{"formula": "individual W atom on a free-standing 1H-MoSe2 membrane with a hole of one Mo atom and the six Se atoms bonded to it", "case": "relaxed adsorption geometry", "xc": "r2SCAN+rVV10", "net atomic charge of W from Bader analysis [e]": 0.71, "Hirshfeld atomic spin moment, W [Bohr magnetons]": 0.00, "N↑ − N↓ [Bohr magnetons]": 0, "minimum W–Se separation [Å]": 2.55, "minimum W–Mo separation [Å]": 2.92}
{"formula": "amorphous HfO2 between TiN(001) electrodes with 5.2 more O per nm²", "case": "Ti atom (bonded to 5 N at 1.93 to 2.12 Å; 2.4 Å from the defect's centre; 0.3 Å into the electrode from the electrode's outer plane) at an O vacancy (2.1 Å into the amorphous HfO2 from the electrode's outer plane) in a stack", "xc": "LAK ΔSCF on r2SCAN geometries", "remark": "atoms' shifts narrowly missed their lab check; one small model of the interface; the stack has a lower, rebuilt form", "binding energy of the titanium 2p3/2 core level from the Fermi energy, calibrated using one experimental line [eV]": 455.26, "Ti 2p XPS chemical shift from the mean line of the electrode interior in the defect-free stack [eV]": 0.33}
{"formula": "orthorhombic perovskite PbZrO3", "sg": "Pbam, orthorhombic", "case": "substitutional Gd on the Zr site", "xc": "r2SCAN", "remark": "this charge state isn't settled", "closest gadolinium–oxygen distance, charge state +1 [Å]": 2.20, "distance of the Gd atom from the lattice site, charge +1 [Å]": 0.07, "closest gadolinium–oxygen distance, charge state -1 [Å]": 2.20, "distance of the Gd atom from the lattice site, charge -1 [Å]": 0.04}
{"formula": "D022 Al3Nb(112) / 2.4 O atoms per nm² / D022 Al3Nb(112) junction", "case": "lower layer first, close-packed directions parallel, aligned electrodes", "xc": "RPBE", "remark": "the same calculation in r2SCAN missed its lab check; an idealized interface", "separation energy per unit area at the weakest plane [J/m^2]": 2.22}
{"formula": "Si(001) 2×1 surface, H-terminated away from the reaction site, with one Ge atom immediately beneath the site", "case": "reaction Si2H6(g) → SiH3* + SiH3* (dissociative adsorption) at the two atoms of one dimer (bare Si and bare Si), 2.36 nm² slab cell", "xc": "ωB97M-V//r2SCAN+rVV10 with a CCSD(T) cluster correction", "remark": "r2SCAN+rVV10 missed its lab check on barriers", "activation energy from the adsorbed state [eV]": 0.52, "transition-state energy relative to the separated reactants [eV]": 0.06, "activation energy for the back reaction [eV]": 2.83, "overall barrier height, largest energy difference between any state and a later, higher one [eV]": 0.52}
{"formula": "non-crystalline In–Ga–Zn oxide with [In]:[Ga]:[Zn] = 3:1:2", "case": "Ga atom (bonded to 4 O; 3.52 Å from the defect) at an O vacancy holding two H (charge +2; as one H on metal and a hydroxyl; the missing O was bonded to 4 In; nearest metals In at 2.0 Å, In at 2.2 Å, In at 2.3 Å, In at 2.5 Å and Ga at 3.5 Å)", "xc": "HSE06 on r2SCAN geometries", "remark": "such values missed their lab check; a learned potential made the glass; includes a lasting rearrangement of the glass", "⁷¹Ga QCC (C_Q) [MHz]": 26.1}
{"formula": "Ta(NMe2)5 adsorbed on dried amorphous SiO2, with strained, exposed Si and 1.4 free OH per nm²", "case": "coverage 0.69 per nm², reacted: split into TaC8H24N4 (on O) and C2H6N (on Si), 1 Ta-N bond opened", "xc": "ωB97M-V//r2SCAN+rVV10", "remark": "the same calculation in r2SCAN+rVV10 missed its lab check; one small patch, and a learned potential made the glass; the surface is metastable, as it has a lower form; other products may be lower", "ΔE_ads, reactive, from the gas phase (exothermic < 0) [eV]": -4.04}
{"formula": "Mo1 Si2", "sg": "I4/mmm, tetragonal", "case": "cleavage along the (103) plane, C11b-type, cleavage between two mixed Mo–Si planes spaced 2.00 Å apart", "xc": "r2SCAN", "areal density of broken bonds [per nm²]": 45.4, "P-wave modulus perpendicular to the plane [GPa]": 511}
{"formula": "polar orthorhombic (Pca21) HfO2 with Sr on 3.12% of the cation sites and compensating vacancies on 1.56% of the O sites", "case": "(001) film at +1% biaxial strain, one quasi-random Hf31SrO63 cell", "xc": "r2SCAN+rVV10", "volume per cation [Å^3]": 33.83, "average anion off-centering along the polar direction, relative to the fluorite sites [Å]": 0.273, "mean in-plane stress (tensile positive) [GPa]": 4.4}
{"formula": "tetragonal (P42/nmc) ZrO2 with Dy on 12.5% of the cation sites and compensating vacancies on 3.12% of the O sites", "case": "stress-free, one quasi-random Zr28Dy4O62 cell", "xc": "r2SCAN+rVV10", "mass density ρ [g/cc]": 6.414, "effective frequency of the polar phonons [1/cm]": 241}
{"formula": "O-precovered Ru(0001) (0.25 ML, hcp sites, 2×2)", "case": "N atom (in C6H18N3Sn; bonded to 2 C and Sn; N-C 1.45 Å, N-Sn 2.06 Å) of reacted Sn(NMe2)4 (split into C6H18N3Sn (on Ru) and C2H6N (on Ru)), surface coverage 0.99 nm⁻²", "xc": "r2SCAN on r2SCAN+rVV10 geometries", "remark": "other products may be lower", "ground-state partial charge on N from Bader analysis [e]": -1.29, "Bader charge on N in the core-hole state, including the charge of the hole [e]": -1.18, "extra electrons in the adsorbate's Bader volumes with the core hole relative to the ground state (overestimate of charge transfer)": 0.77}
{"formula": "[Ce(SO4)2(H2O)6]⁻ in aqueous solution", "case": "tricapped trigonal prismatic, doublet, ligand bound by 3 sulfuryl O; ligand, in any protonation state: sulfate", "xc": "ωB97M-V/SMD//B3LYP-D4 with 12 explicit outer waters", "total charge on the outer waters from IAO population analysis [e]": 0.00}
{"formula": "gas-phase dissociative electron attachment e⁻ + IrCp(NH3) → Ir(NH3) + Cp⁻", "xc": "ωB97M-V//ωB97X-D3(BJ)", "remark": "not checked against measurements", "thermochemical threshold at 0 K [eV]": 1.71}
{"formula": "In1 P1", "case": "substitutional Ta on the In site, net charge +2 e", "xc": "HSE06", "remark": "from a small supercell, whose images affect the defect strongly", "diagonal element of the isotropic on-site force-constant matrix of Ta [eV/Å²]": 18.3}
{"formula": "non-crystalline In–Ga–Zn oxide with [In]:[Ga]:[Zn] = 3:1:1", "case": "Ga atom (bonded to 4 O; 2.98 Å from the defect) at interstitial H (charge -1; as H on metal; nearest metals Zn at 1.7 Å, In at 1.9 Å, Zn at 2.5 Å, Ga at 3.0 Å and In at 3.1 Å)", "xc": "r2SCAN", "remark": "such values missed their lab check; a learned potential made the glass; usually not the lowest form at this charge", "⁷¹Ga QCC (C_Q) [MHz]": 11.2, "EFG tensor asymmetry": 0.55}
{"formula": "amorphous HfO2 film surface with an areal OH density of 6.7/nm²", "case": "inhibitor layer of pyrrole (bound by pyrrole + OH* → C4H4N* + H2O), lateral cell area: 1.19 nm²", "xc": "HSE06-D3(BJ)//r2SCAN+rVV10", "remark": "r2SCAN+rVV10 missed its lab check on layers' densities and losses; one patch of a glass that a learned potential made; the full layer is unfavourable at 200 °C and 100 Pa", "saturation coverage θ_sat (filled until no sites remain or further molecules gain over 0.5 eV less than the first) [molecules per nm²]": 3.3}
{"formula": "GeCl3(OAc)⁻(g) → GeCl3⁻(g) + OAc(g)", "xc": "ωB97M-V//ωB97X-D3(BJ)", "remark": "not checked against measurements", "E_diss at 0 K [eV]": 1.77}
{"formula": "reaction between surface-bound Zn(C2H5) and H that leaves Zn and C2H6 adsorbed on the (110) plane of tungsten", "xc": "optB88-vdW//rev-vdW-DF2", "remark": "the same calculation in rev-vdW-DF2 missed its lab check; a lower path, on which other bonds change too, may exist", "E_act vs. separately adsorbed reactants [eV]": 1.53}
{"formula": "AlN(0001), with three F for every four top Al atoms", "case": "surface Al atom (bonded to F and 3 N; 1.7 Å below the adsorbate-free surface's top heavy atom) beside reacted AlMe2Cl (split into C2H6Al (on Al and F) and Cl (on Al)), coverage 1.00 per nm²", "xc": "r2SCAN ΔSCF on r2SCAN+rVV10 geometries", "remark": "its lab check passed, but had no case like this; the slab has an unscreened polarization field; the slab's own field lowers the top's lines by roughly 0.55 eV against the substrate's; its calibration, in a metal, may not carry over; other products may be lower", "binding energy E_b of the aluminum 2p3/2 level with respect to the vacuum level of the surface without adsorbates (calibrated to one measured line) [eV]": 79.72}
{"formula": "amorphous In-Ga-Zn oxide (In:Ga:Zn = 1:1:2)", "case": "O atom (bonded to 2 In and 2 Zn; 3.78 Å from the defect) at an O vacancy holding two H (charge +2; as one H on metal and a hydroxyl; the missing O was bonded to 1 In and 3 Zn; nearest metals Zn at 2.0 Å, Zn at 2.0 Å, In at 2.1 Å, Zn at 2.4 Å and Zn at 3.6 Å)", "xc": "HSE06 on r2SCAN geometries", "remark": "such values missed their lab check; a learned potential made the glass", "C_Q(¹⁷O) [MHz]": 1.92}
{"formula": "amorphous Al2O3 film surface with an areal OH density of 7.2/nm²", "case": "reaction Mo(MeCp)(CO)2(NO) → Mo(MeCp)(CO)(NO)* + CO (Mo(MeCp)(CO)2(NO) = dicarbonyl(methylcyclopentadienyl)(nitrosyl)molybdenum), 10 Pa gas pressure, 1.11 nm² cell", "xc": "transition-state theory on rev-vdW-DF2//r2SCAN+rVV10", "remark": "this method missed its lab check on sticking probabilities; one patch of a glass that a learned potential made; the slab has a lower form", "log10 of the site-normalised net rate (s⁻¹) at 150 °C, parallel reactions not considered": -7.6, "log10 of the site-normalised net rate (s⁻¹) at 250 °C, parallel reactions not considered": -6.6, "log10 of the site-normalised net rate (s⁻¹) at 350 °C, parallel reactions not considered": -6.0, "log10 of the site-normalised net rate (s⁻¹) at 450 °C, parallel reactions not considered": -5.5}
{"formula": "transition state for diffusion of O into the Ru/Si-terminated CsCl-type RuSi(110) surface", "case": "the most weakly bound atom of an adsorbed layer of 5.5 O atoms/nm² (4 per cell), with the others left on the surface, between its most stable site on the surface and that 2.15 to 4.3 Å deep", "xc": "rev-vdW-DF2", "remark": "the layer reconstructs the surface, and other reconstructions may be lower", "wavenumber ν̃ of the lower of two localised O modes across the path in a static lattice [1/cm]": 539, "larger of the two oxygen normal-mode frequencies transverse to the reaction path with the host immobilized [1/cm]": 609}
{"formula": "amorphous InGaZnO4 (cooled at 270 K/ps)", "case": "O atom (bonded to 2 In and 1 Zn; to 2 In and 2 Zn without the defect; 3.41 Å from the defect) at an O vacancy holding two H (charge +2; as one H on metal and a hydroxyl; the missing O was bonded to 1 In, 1 Ga and 2 Zn; nearest metals Ga at 1.8 Å, Zn at 2.1 Å, In at 2.3 Å, Zn at 2.5 Å and Zn at 3.3 Å)", "xc": "HSE06 on r2SCAN geometries", "remark": "such values missed their lab check; a learned potential made the glass", "C_Q(¹⁷O) [MHz]": 4.73}
{"formula": "the gas-phase dissociative ionization e⁻ + NbO2Cl → NbOCl⁺ + O + 2 e⁻", "xc": "CCSD(T)//ωB97X-D3(BJ)", "remark": "not checked against measurements; some of this molecule's thresholds have a large triples correction", "thermochemical threshold at 0 K [eV]": 14.71}
{"formula": "cleavage of hydrogen from surface-bound CH3C(CH3)CH3, with CH3C(CH2)CH3 and H both staying adsorbed, on RuAl(100) terminated by aluminum", "xc": "optB88-vdW//rev-vdW-DF2", "remark": "not checked against measurements", "energy of reaction with all species adsorbed separately [eV]": 0.33}
{"formula": "pseudomorphic osmium on niobium (100)", "xc": "rev-vdW-DF2", "remark": "the same calculation in r2SCAN+rVV10 missed its lab check on wetting", "film growth energy per atom for ML 1 with unstrained bulk metal as the reference (negative sign = wetting) [eV]": -0.07, "ΔE_f (ML 2) per atom vs. unstrained bulk metal [eV]": 1.02, "ΔE_f (ML 3) per atom vs. unstrained bulk metal [eV]": 0.94, "first-monolayer wetting energy per unit area relative to the bulk metal (negative = wetting) [J/m^2]": -0.11, "adsorption energy per atom of the first monolayer, free-atom reference (positive = exothermic) [eV]": 8.79, "energy change per atom on swapping the first monolayer with the substrate's outermost layer [eV]": -0.14}
{"formula": "S substituting for Al at the coincidence interface of Al3Sc(111) with Ta-terminated WC-type TaN(0001)", "case": "solute substitution for Al at a distance of 1.1 Å from the interface plane, one solute per 0.87 nm², 1:4 surface-cell coincidence, 0° rotation, strain on TaN -1.6% and -1.6%", "xc": "r2SCAN", "remark": "not checked against measurements; an idealized interface, with no sites tried inside the TaN", "energy of the segregated solute minus that of the solute on a substitutional site in bulk Al3Sc [eV]": -0.33}
{"formula": "tetragonal HfO2 (P42/nmc) whose cation sites are 12.5% Gd and 6.25% Ti and whose O sites are 3.12% vacant for charge compensation", "case": "zero external stress, random alloy modelled by one Hf26Gd4Ti2O62 SQS", "xc": "r2SCAN+rVV10", "remark": "the tetragonal cell is distorted, and is tetragonal only on average; nearer to cubic than to tetragonal", "volume per cation [Å^3]": 33.47}
{"formula": "the gas-phase dissociation SiHEt3⁺ → SiHEt2 + C2H5⁺", "xc": "ωB97M-V//ωB97X-D3(BJ)", "remark": "not checked against measurements", "E_diss at 0 K [eV]": 2.85}
{"formula": "amorphous In-Ga-O with In:Ga = 2:1", "case": "O atom (neighbours Ga at 1.84 Å (which has 3 O), In at 2.10 Å (6 O), In at 2.11 Å (5 O); 3.34 Å from the defect) at an O vacancy (charge +1; the missing O was bonded to 2 In and 2 Ga; nearest metals Ga at 1.8 Å, In at 2.5 Å, Ga at 2.6 Å, In at 2.8 Å and Ga at 3.4 Å)", "xc": "HSE06 on r2SCAN geometries", "remark": "a learned potential made the glass; it may ionize in a larger cell; this form is never the stable one in HSE06", "s-like net spin within the atom's PAW radius [electrons]": 0.006, "atomic p spin population (PAW sphere) [electrons]": 0.025}
{"formula": "elementary step AlF3* + * → AlF2* + F* on Mo(110)", "xc": "harmonic transition-state theory on rev-vdW-DF2", "remark": "this method missed its lab check on barriers", "200 °C forward rate constant, log10(k/s⁻¹)": 7.7, "300 °C forward rate constant, log10(k/s⁻¹)": 8.6, "400 °C forward rate constant, log10(k/s⁻¹)": 9.3, "log10(k_rev/s⁻¹) at 300 °C, per site at unit coverages": 11.7, "log10 of the probability of reaction per surface impingement from the gas at 300 °C": 0.0}
{"formula": "N_O in amorphous In-Ga-Zn-O (In:Ga:Zn = 2:2:1)", "case": "3-fold O site, pre-defect distances 1.83/1.99 Å to Ga and 2.14 Å to In", "xc": "HSE06", "remark": "a learned potential made the glass; not checked against measurements, and a related check on crystals missed; one site in one model", "E(+1/-1) - E_VBM [eV]": 1.46}